Simulation summary

Compound & Symmetry & System & Theory & Remark & ²⁷Al isotropic hyperfine coupling constant [MHz] & ²⁷Al dipolar hyperfine coupling b (A∥ = a_iso + 2b) [MHz] \\
\hline
aluminum nitride & - & vacancy on the aluminum sublattice complexed with a zinc substitutional on aluminum, charge 0, spin 1, about Cs symmetry, nucleus: Al with 4 N at 1.87 to 1.88 Å, 3.82 Å from the atom with the most spin, mean of 2 alike & PBEsol on HSE06 geometries & the ground state is unsure; may be spin-contaminated; the isotropic part lacks core polarization & -11.5 & 0.53 \\
alpha-Al2O3 & R-3c & Ca on Al's site next to F on O's site, charge -1, spin 1/2, about C1 symmetry, nucleus: Al with 5 O at 1.83 to 2.03 Å, with the most spin & PBEsol on HSE06 geometries & this charge is never the stable one; the isotropic part lacks core polarization & 718 & 25.1 \\